compound & case & theory & remark & result \\
\hline
methylated a-SiO$_2$ slab modeling SiOCH, bearing 2.8 Si-CH$_3$ groups and 1.4 OH groups per nm² & reaction O-H* + Ru(EtCp)2 → O-Ru(EtCp)* + EtCpH (Ru(EtCp)2 = bis(ethylcyclopentadienyl)ruthenium), A = 1.45 nm², P = 10 Pa & transition-state theory on HSE06-D3(BJ)//r2SCAN+rVV10 & r2SCAN+rVV10 missed its lab check on sticking probabilities; a higher saddle may lie on the way; one patch of a glass that a learned potential made; the product can fall back, so it assumes a further step that takes 1 s; the slab may have a lower form & log10(r$_{net}$ / s⁻¹) per site at 150 °C, competing reactions neglected -18.7; log10(r$_{net}$ / s⁻¹) per site at 250 °C, competing reactions neglected -14.3; log10(r$_{net}$ / s⁻¹) per site at 350 °C, competing reactions neglected -11.4; log10(r$_{net}$ / s⁻¹) per site at 450 °C, competing reactions neglected -9.6 \\
amorphous Si3N4 with 4.3 NH2 and 4.3 NH per nm² & reaction N-H* + MoCl5 → N-MoCl4* + HCl at a full inhibitor layer of HCOOH (bound by HCOOH + NH2* → CHO2* + NH3; 4.3 per nm²), less one molecule per cell,, 1.16 nm² cell, gas at 10 Pa & transition-state theory on optB88-vdW//r2SCAN+rVV10 & not checked against measurements; its edge-sharing tetrahedra may be unusually reactive; one patch of a glass that a learned potential made; the slab has a lower form; with estimated vibrations & log10(r$_{net}$ / s⁻¹) per site at 250 °C, competing reactions neglected 0.1; log10(r$_{net}$ / s⁻¹) per site at 400 °C, competing reactions neglected 0.0; log10(r$_{net}$ / s⁻¹) per site at 550 °C, competing reactions neglected -0.1 \\
bare Ru(0001) slab & reaction [C4H9S]* + HfCp(OMe)3 → OMe* + [C4H9S]Hf(C5H5)(OMe)2 (HfCp(OMe)3 = (cyclopentadienyl)trimethoxohafnium) at a full inhibitor layer of butanethiol (bound by BuSH → C4H9S* + ½ H2; 5.7 per nm²), A = 1.57 nm², P = 10 Pa & transition-state theory on rev-vdW-DF2//r2SCAN+rVV10 & not checked against measurements; from a constrained structure, not a true saddle; the final products' energy is unknown; with estimated vibrations & log10(r$_{net}$ / s⁻¹) per site at 150 °C, competing reactions neglected -81.6; log10(r$_{net}$ / s⁻¹) per site at 250 °C, competing reactions neglected -67.2; log10(r$_{net}$ / s⁻¹) per site at 350 °C, competing reactions neglected -57.4 \\
pristine (100) surface of TiN & reaction SiMe3Cl → C3H8ClSi* + H* (by C-H scission, with the H going to the surface's N; SiMe3Cl = chlorotrimethylsilane), A = 1.16 nm², P = 10 Pa & transition-state theory on r2SCAN+rVV10 & this method missed its lab check on sticking probabilities; its electronic state is in doubt; the product can fall back, so it assumes a further step that takes 1 s; with estimated vibrations & log10(r$_{net}$ / s⁻¹) per site at 150 °C, competing reactions neglected -13.2; log10(r$_{net}$ / s⁻¹) per site at 250 °C, competing reactions neglected -13.0; log10(r$_{net}$ / s⁻¹) per site at 350 °C, competing reactions neglected -12.9; log10(r$_{net}$ / s⁻¹) per site at 450 °C, competing reactions neglected -12.8 \\
a-HfO$_2$ slab with 6.7 surface OH per nm² & reaction [C2H5O]* + Hf(NMe2)4 → NMe2* + [C2H5O]Hf(NMe2)3 (Hf(NMe2)4 = tetrakis(dimethylamido)hafnium) at a full inhibitor layer of ethanol (bound by EtOH + OH* → C2H5O* + H2O; 5.9 per nm²), less one molecule per cell,, A = 1.19 nm², P = 10 Pa & transition-state theory on ωB97M-V//r2SCAN+rVV10 & not checked against measurements; a higher saddle may lie on the way; an unconfirmed saddle; one patch of a glass that a learned potential made; with estimated vibrations & log10(r$_{net}$ / s⁻¹) per site at 150 °C, competing reactions neglected -19.7; log10(r$_{net}$ / s⁻¹) per site at 250 °C, competing reactions neglected -17.4; log10(r$_{net}$ / s⁻¹) per site at 350 °C, competing reactions neglected -15.9 \\
AlN(0001) with θ(NH$_2$) = 0.75 and θ(NH$_3$) = 0.25 per top-layer Al atom & reaction N-H* + Ru(acac)3 → N-Ru(acac)2* + Hacac (Ru(acac)3 = tris(acetylacetonato)ruthenium), A = 1.00 nm², P = 10 Pa & transition-state theory on rev-vdW-DF2//r2SCAN+rVV10 & this method missed its lab check on sticking probabilities; a higher saddle may lie on the way; crowded by its periodic images; the polar slab has an unscreened field & log10(r$_{net}$ / s⁻¹) per site at 150 °C, competing reactions neglected -11.4; log10(r$_{net}$ / s⁻¹) per site at 250 °C, competing reactions neglected -10.1; log10(r$_{net}$ / s⁻¹) per site at 350 °C, competing reactions neglected -9.3; log10(r$_{net}$ / s⁻¹) per site at 450 °C, competing reactions neglected -8.6 \\
bare Mo(110) slab & reaction Mo(CO)6 → Mo(CO)5* + CO* at a full inhibitor layer of pyridine (bound by pyridine → C5H4N* + ½ H2; 4.6 per nm²), less one molecule per cell,, A = 1.54 nm², P = 10 Pa & transition-state theory on optB88-vdW//r2SCAN+rVV10 & not checked against measurements; from a constrained structure, not a true saddle; the rate leaves out the wait in a deeper state, so may be far too fast; the top may be a constrained point on the way into the layer; with estimated vibrations & log10(r$_{net}$ / s⁻¹) per site at 150 °C, competing reactions neglected 1.1; log10(r$_{net}$ / s⁻¹) per site at 250 °C, competing reactions neglected 0.5; log10(r$_{net}$ / s⁻¹) per site at 350 °C, competing reactions neglected -0.1 \\
bare W(110) slab & reaction HfCl4 → HfCl3* + Cl* at a full inhibitor layer of acetylacetone (enol) (bound by Hacac → C5H7O2* + ½ H2; 2.7 per nm²), A = 1.48 nm², P = 10 Pa & transition-state theory on optB88-vdW//r2SCAN+rVV10 & not checked against measurements; from a constrained structure, not a true saddle; the product can fall back, so it assumes a further step that takes 1 s; the top may be a constrained point on the way into the layer; with estimated vibrations & log10(r$_{net}$ / s⁻¹) per site at 150 °C, competing reactions neglected -12.8; log10(r$_{net}$ / s⁻¹) per site at 250 °C, competing reactions neglected -13.0; log10(r$_{net}$ / s⁻¹) per site at 350 °C, competing reactions neglected -13.1 \\
a-Al$_2$O$_3$ slab with 7.2 surface OH per nm² & reaction [C6H5S]* + MoO2Cl2 → Cl* + [C6H5S]MoO2Cl at a full inhibitor layer of benzenethiol (bound by PhSH + OH* → C6H5S* + H2O; 2.7 per nm²), less one molecule per cell,, A = 1.11 nm², P = 10 Pa & transition-state theory on HSE06-D3(BJ)//r2SCAN+rVV10 & not checked against measurements; from a constrained structure, not a true saddle; one patch of a glass that a learned potential made; the slab has a lower form; the true top may be higher; with estimated vibrations & log10(r$_{net}$ / s⁻¹) per site at 250 °C, competing reactions neglected 4.2; log10(r$_{net}$ / s⁻¹) per site at 400 °C, competing reactions neglected 3.8; log10(r$_{net}$ / s⁻¹) per site at 550 °C, competing reactions neglected 3.2 \\
bare Cu(111) slab & reaction Ta(NMe2)5 → C10H29N5Ta* + H* (by C-H scission; Ta(NMe2)5 = pentakis(dimethylamido)tantalum) at a full inhibitor layer of butanethiol (bound by BuSH → C4H9S* + ½ H2; 6.1 per nm²), A = 1.48 nm², P = 10 Pa & transition-state theory on r2SCAN+rVV10 & not checked against measurements; a surface atom is drawn up, over an unknown barrier; from a constrained structure, not a true saddle; the final products' energy is unknown; with estimated vibrations & log10(r$_{net}$ / s⁻¹) per site at 150 °C, competing reactions neglected -59.3; log10(r$_{net}$ / s⁻¹) per site at 250 °C, competing reactions neglected -48.3; log10(r$_{net}$ / s⁻¹) per site at 350 °C, competing reactions neglected -40.8 \\